Calculated properties

orthorhombic InS [Pnnm] | G0W0 with the Wannier-Mott model (from r2SCAN) (remark: with the binding by the Wannier-Mott model) | G0W0-BSE energy of the first direct exciton 2.62 eV
α-MoO3 [Pnma] | G0W0 with the Bethe-Salpeter equation (from r2SCAN) | G0W0-BSE energy of the first direct exciton 3.67 eV | theoretical exciton binding energy included in the optical gap 1.00 eV